First-principles data

Q: What does HSE06 hybrid DFT give for V_O in low-density a-InGaZnO4 (5.24 g/cm³) (site-averaged, N = 7, O-site neighbors: 1 In, 1 Ga, 1 Zn) (remark: a learned potential made the glass; not checked against measurements)?
A: The lowest one-hop vacancy diffusion barrier, q = +2 is 0.64 eV.